Task: estimate the r2SCAN+rVV10 result for a surface O atom (bonded to H and Si, and to Al of the adsorbate; 3.4 Å below the adsorbate-free surface's top heavy atom) beside intact adsorbed AlEt3 on α-cristobalite SiO2(101) surface with 2.4 OSi(CH3)3 and 2.4 OH groups per nm² (surface coverage 0.61 nm⁻²) (remark: one of several forms of this termination).
Answer: length of the O–H bond 0.97 Å, length of the O–Si bond 1.67 Å and surface–adsorbate O–Al bond length 2.00 Å

Q: What does r2SCAN+rVV10 give for a surface O atom (bonded to H and Al, and to Ge of the adsorbate; donating an H bond to O; 0.2 Å above the adsorbate-free surface's top heavy atom) beside intact adsorbed GeF4 on hydroxyl-covered (0001) face of alpha-Al2O3 bearing 15.3 bridged OH groups per square nanometre (surface coverage 0.73 nm⁻²)?
A: The length of the O–H bond is 1.01 Å, the length of the O–Al bond is 1.96 Å, the surface–adsorbate O–Ge bond length is 1.83 Å and the H···O distance of the donated hydrogen bond is 1.73 Å.